Simulation summary

Compound  Symmetry  System  Theory  Remark  Result
monoclinic hafnia  P21/c, #14  rhodium in an interstitial position, charge +2, spin 1/2, about Ci symmetry, nucleus: Rh with 4 O at 2.00 to 2.01 Å and 2 Hf at 2.57 Å, part of the defect and with the most spin  HSE06  transition-metal guests' couplings missed their lab check; the orbital term is left out, and may be large  ¹⁰³Rh isotropic hyperfine parameter a -101 MHz; anisotropic ¹⁰³Rh hyperfine constant b (A∥ = a + 2b) -19.3 MHz
bare α-Al2O3(0001)  -  Si atom (bonded to 3 H, and to O of the surface) of intact adsorbed SiH3Cl, coverage 0.73 per nm²  r²SCAN+rVV10  partly dissociated, with a bond stretched by over 18%; at best metastable, as a reacted form is lower; a bond of the surface opens  shortest Si–H bond length 1.46 Å; maximum Si–H bond length 1.68 Å; Si–O bond length to the surface 1.69 Å; height h above the top non-H atom of the adsorbate-free slab 1.9 Å
a-InGaO (In:Ga = 1:5)  -  12 In atoms, no defects, quench #7  r2SCAN  not checked against measurements; a learned potential made the glass  mean In 1s core-level binding-energy shift in the initial-state approximation for the 4 sites bonded to 5 O, with respect to the mean of all In sites -0.10 eV; mean In 1s core-level binding-energy shift in the initial-state approximation for the 6 sites bonded to 6 O, with respect to the mean of all In sites -0.02 eV
[Sn(CH2N5)(OH)(H2O)2] in water  -  seesaw, singlet, ligand bound by 1 ring N; ligand, in any protonation state: 5-aminotetrazolate  ωB97M-V/SMD//B3LYP-D4 with 12 explicit outer waters  -  summed IAO partial charge of the outer waters -0.02 e
HF adsorbed on the Co/Si-terminated CoSi2(110) surface  -  -  r²SCAN+rVV10//rev-vdW-DF2  the same calculation in rev-vdW-DF2 missed its lab check  binding energy to the surface (negative if bound) -0.29 eV
carbon  Fd-3m, #227  substitutional zirconium atom, global-minimum configuration found for each charge state  DD-r²SCAN  -  lowest eigenvalue of the elastic dipole tensor in charge state 0 (positive for lattice expansion) 23.3 eV; P2 (q = 0), elastic dipole tensor eigenvalue with P1 ≤ P2 ≤ P3 (positive for expansion) 59.0 eV; highest principal component of the elastic dipole tensor, P_max (charge state 0, positive for expansion of the host) 59.0 eV
hydroxylated α-cristobalite SiO2(101) (single silanols, 4.9 OH/nm²)  -  band of the O-H stretch of weakly hydrogen-bonded OH bonded to Si (the lower in wavenumber of 2 such; 2 modes per cell) at the reacting site before the step O-H* + HfCl4 → O-HfCl3* + HCl, supercell cross-section 1.6 nm²  PBEsol  such values missed their lab check in r2SCAN+rVV10  intensity-weighted harmonic frequency ΣI_iω_i/ΣI_i 3491 cm^-1
zincblende indium(III) antimonide  -  scandium dopant on an indium site  HSE06  this method missed its lab check  sole stable charge state 0.00 e
isolated Ni adatom on Al(111) under 3% biaxial compressive strain  -  -  transition-state theory on r²SCAN+rVV10  not checked against measurements; only a scale, as the barrier is under 3 kT  jump rate per path along the easiest diffusion direction at 25 °C 6.6e+11 s⁻¹; jump rate per path along the easiest diffusion direction at 100 °C 9e+11 s⁻¹; jump rate per path along the easiest diffusion direction at 250 °C 1.3e+12 s⁻¹; jump rate per path along the easiest diffusion direction at 400 °C 1.6e+12 s⁻¹
gaseous Ti(MeCp)H3  -  name: trihydrido(methylcyclopentadienyl)titanium  ωB97X-D3(BJ)  -  ZPVE 3.581 eV
bulk solid Yb2(C5H5)4(NH2)2  -  molecular crystal, space group I222  r²SCAN+rVV10//rev-vdW-DF2  the same calculation in rev-vdW-DF2 missed its lab check on differences between like compounds; melting and decomposition are ignored  log10 of the 25 °C saturation vapor pressure in Pa -9.9; log10 of the 200 °C saturation vapor pressure in Pa -0.2; log10 of the 250 °C saturation vapor pressure in Pa 1.4; log10 of the 300 °C saturation vapor pressure in Pa 2.6; solid–vapour equilibrium temperature at 1 Torr 552 K
monoclinic gallium(III) oxide  -  defect pair of a carbon dopant on an oxygen site and a nitrogen dopant on an oxygen site, charge +1, at a 3-fold site of O, C1 symmetry, local vibrational mode: the 2nd highest of 2  HSE06 at r²SCAN's lattice  its lab check passed, but had no case like this; may lie within the host's longitudinal optical band  harm. freq. 836 cm^-1
hydrolytic cleavage of the Si-C linkage of SiF3-CH2Cl by H3O⁺(aq) (cluster model, low-k film as deposited or plasma-treated)  -  associative pathway, 3 additional explicit waters, etchant concentration 1 mol/L  r²SCAN-D4/SMD//B3LYP-D4  this method missed its lab check; the change with temperature is unreliable; probably too high, as the hydronium must stay beside the bond  lg(k/s⁻¹) per bond from Eyring theory at 80 °C and c(etchant) = 1 mol/L -12.4; lg(k/s⁻¹) per bond from Eyring theory at 160 °C and c(etchant) = 1 mol/L -9.7
(EtCp)2Ni/N2O thermal ALD process for Ni on a Ni(111) surface  -  doses: 10 Pa for 2 s then 100 Pa for 10 s, with 5 s purges  a mean-field microkinetic model on optB88-vdW//rev-vdW-DF2 (worse than guessing on published processes)  this model missed its lab check; the model has no sink for the precursor's carbon, so any that stays limits growth; no sign that the precursor is stable  highest temperature of the ALD window, scanned from 50 to 400 °C 400 °C
Al3Ru2  I4/mmm, #139  vacancy-mediated migration of copper, substitutional on the Al site, paired with an Al vacancy, chemical potentials limited by the elemental phases or spontaneous vacancy formation, competing compounds neglected  PBEsol on r²SCAN geometries  the same calculation in r2SCAN missed its lab check; an upper bound; diffusion in real samples may be far faster  activation energy of diffusion with equilibrium vacancies, Ru-rich 2.85 eV; activation energy of diffusion with equilibrium vacancies, Al-rich 3.97 eV
reaction Rh(cod)(Cp)* → Rh(cyclo[CH2CH2CHCHCH2CHCHCH])(Cp)* + H* on Rh(211) precovered with 7.9 NH per nm²  -  1.78 nm² cell, cod: 1,5-cyclooctadiene  harmonic transition-state theory on RPBE//rev-vdW-DF2  any barrier to entering the layer is left out; may be too fast, as any rise to the separated fragments isn't counted  log10 of the reactive sticking probability at 300 °C, assuming no blocking by the layer -23.0